amorphous SiO2 with 4.1 OH per nm², band of the rock of CH3 bonded to N (the 3rd highest in wavenumber of 4 such; 2 modes per cell) at the reacting site after the step O-H* + SiMe2(NMe2)2 → O-SiMe(NMe2)2* + CH4, 1.5 nm² cell
functional: rev-vdW-DF2
remark: such values missed their lab check in r2SCAN+rVV10; one small patch, and a learned potential made the glass; the product may have lower forms
intensity-weighted mean harmonic frequency: 1127 cm⁻¹